Q: What does MS2 give for SrPdZn (P-6m2) (remark: doubtful: the cell isn't fully relaxed)?
A: The volume per atom is 23.8 A^3/atom.

Q: What does PET-OMat-S (machine-learned potential) give for Rb2K2SrCa3Sb4 (Fmm2)?
A: The volume per atom is 41.9 A^3/atom.